Simulation summary

r2SCAN predicts that the Zr(Sr) defect in SnPt₂Sr₂ (P-1) (sublattice concentration 1/12) has a lattice constant a of 5.903 Å, a lattice constant b of 5.835 Å, a lattice constant c of 8.411 Å, a mean distance from the doped site to its 15 nearest neighbours of 3.407 Å and a change in volume per atom of -2.212 %.
r2SCAN gives NbWV2O8 (Cm) a lattice constant a of 12.45 Å, a lattice constant b of 3.866 Å and a lattice constant c of 6.594 Å.
r2SCAN gives Ir₃V (P6₃/mmc) a lattice constant a of 5.425 Å, a lattice constant c of 4.324 Å, a density of 18.91 g/cm³, a mean distance to the nearest neighbour of 2.665 Å and a shortest distance between two atoms of 2.665 Å.
r2SCAN predicts that Sb substituting for S (site 2 of 2) in ScIn3S6 (R3) (1 in 18) has a lattice constant a of 6.566 Å, a lattice constant c of 18.05 Å, a mean distance from the doped site to its 4 nearest neighbours of 2.893 Å and a change in volume per atom of 2.835 %.
r2SCAN gives the Pb(In) defect in antiperovskite InSc₃N (Pm-3m) (sublattice concentration 1/7) a lattice constant a of 4.457 Å, a mean distance from the doped site to its 12 nearest neighbours of 3.169 Å and a change in volume per atom of 0.122 %.
PBEsol gives Al substituting for Rh in Ba3CaRh2O9 (P-3m1) (1 in 4) a lattice constant a of 5.741 Å, a lattice constant c of 7.108 Å, a mean distance from the doped site to its 6 nearest neighbours of 1.944 Å and a change in volume per atom of -0.544 %.
r2SCAN gives H substituting for O (next to 2 Cu) in Sr2CuO3 (Immm) (6.67% H) a lattice constant a of 3.513 Å, a lattice constant b of 3.903 Å, a lattice constant c of 12.64 Å, a mean distance from the doped site to its 2 nearest neighbours of 1.858 Å and a change in volume per atom of -0.140 %.
r2SCAN gives Si substituting for Ga (10-fold site) in Mg6Ga5N (R-3c) (1 in 10) a lattice constant a of 6.535 Å, a lattice constant c of 34.48 Å, a mean distance from the doped site to its 10 nearest neighbours of 2.793 Å and a change in volume per atom of -0.555 %.
r2SCAN predicts that Pd3Sb2 (Ibam) has a lattice constant a of 6.601 Å, a lattice constant b of 10.91 Å, a lattice constant c of 5.314 Å, a density of 9.764 g/cm³, a mean distance to the nearest neighbour of 2.643 Å and a shortest distance between two atoms of 2.640 Å.
r2SCAN predicts that the N(O) defect (4-fold site) in CrKS₂O₈ (P-3) (sublattice concentration 1/24) has a lattice constant a of 4.766 Å, a lattice constant c of 8.135 Å, a mean distance from the doped site to its nearest neighbour of 1.512 Å and a change in volume per atom of 1.266 %.
r2SCAN gives In₆La₅Sr (Immm) a lattice constant a of 5.603 Å, a lattice constant b of 7.943 Å, a lattice constant c of 16.89 Å, a density of 6.497 g/cm³, a mean distance to the nearest neighbour of 3.406 Å and a shortest distance between two atoms of 3.391 Å.
r2SCAN predicts that ZnRb₂Ge (Cmcm) has a lattice constant a of 10.96 Å, a lattice constant b of 7.901 Å, a lattice constant c of 6.397 Å, a density of 3.703 g/cm³, a mean distance to the nearest neighbour of 3.029 Å and a shortest distance between two atoms of 2.400 Å.